crystal	space group	theory	remark	result
Cu(111) in contact with Mo<sub>2</sub>N(101)	-	r2SCAN+rVV10	-	W<sub>sep</sub> 2.74 J m⁻²; work of adhesion (capped at twice the metal surface energy) 2.74 J m⁻²; contact angle (CA) 61.3 deg; interlayer distance at the interface 1.77 Å
YSc<sub>3</sub>O	P2<sub>1</sub>/c, #14	DFT (r2SCAN)	-	maximum local magnetic moment 0.19 μB; magnetisation μ<sub>0M</sub> 0.00 T; Fermi-level spin polarization magnitude 0.00 %; energy by which FM order is favored over the best competing order -7 meV per magnetic atom
P63/mmc Ti3Al(0001) on P63/mmc BN(0001)	-	r2SCAN+rVV10 with HSE06 band edges	this method failed a lab check: a barrier's change between two metals on one substrate	n-type Schottky barrier 2.21 eV; p-type Schottky barrier 3.31 eV
Nb on AlSb(001)	-	DFT (r2SCAN)	-	interfacial energy γ 0.601 J m⁻²
orthorhombic InGaN<sub>2</sub>(010) [wurtzite (10-10)] on hexagonal AlN(11-20)	-	r2SCAN+rVV10 with HSE06 band edges	-	valence band offset (InGaN<sub>2</sub> relative to AlN) 0.723 eV; conduction band offset (InGaN<sub>2</sub> relative to AlN) -3.33 eV
trigonal SrMg<sub>2</sub>Sb<sub>2</sub>(10-11) on trigonal SrMg<sub>2</sub>Bi<sub>2</sub>(10-11)	-	r2SCAN+rVV10 with HSE06 band edges	-	valence band offset (SrMg<sub>2</sub>Sb<sub>2</sub> relative to SrMg<sub>2</sub>Bi<sub>2</sub>) -0.731 eV; conduction band offset (SrMg<sub>2</sub>Sb<sub>2</sub> relative to SrMg<sub>2</sub>Bi<sub>2</sub>) -0.000423 eV
Ti6Sn2N	Fm-3m	DFT (r2SCAN)	-	net magnetization 0.00 μ_B/atom
hexagonal ZnS(10-10) [4H polytype]/rhombohedral RbHoSe<sub>2</sub>(0001) interface	-	r2SCAN+rVV10	-	W<sub>sep</sub> 0.186 J m⁻²; minimum distance across the interface d<sub>min</sub> 3.48 Å; interface dipole Δ 1.69 eV
LaAl<sub>x</sub>Sc<sub>1−x</sub>O<sub>3</sub> (x = 0.75)/LaAlO<sub>3</sub> on LaAlO<sub>3</sub>(001)	-	a dielectric-dependent hybrid + SOC	this method failed a lab check: barrier for electrons	conduction band offset (LaAlO<sub>3</sub> relative to LaAl<sub>0.75</sub>Sc<sub>0.25</sub>O<sub>3</sub>) 0.129 eV
Al<sub>x</sub>Ga<sub>1−x</sub>N (x = 0.0625)/Al<sub>x</sub>Ga<sub>1−x</sub>N (x = 0.625) on AlN(0001)	-	HSE06 + SOC	-	conduction band offset (Al<sub>0.625</sub>Ga<sub>0.375</sub>N relative to Al<sub>0.0625</sub>Ga<sub>0.9375</sub>N) 0.699 eV; computed E<sub>g</sub>(Al<sub>0.0625</sub>Ga<sub>0.9375</sub>N) 3.45 eV; computed E<sub>g</sub>(Al<sub>0.625</sub>Ga<sub>0.375</sub>N) 4.69 eV
rhombohedral BaTiO<sub>3</sub>(11-20)/cubic SrTiO<sub>3</sub>(110) interface	-	r2SCAN+rVV10	-	W<sub>sep</sub> 2.99 J m⁻²; minimum distance across the interface d<sub>min</sub> 2.00 Å; interface dipole Δ -0.139 eV
tetragonal CuAlSe<sub>2</sub>(110)/cubic CdTe(100) interface, lattice match 2	-	r2SCAN+rVV10	-	W<sub>sep</sub> 0.312 J m⁻²; minimum distance across the interface d<sub>min</sub> 2.67 Å; interface dipole Δ 0.364 eV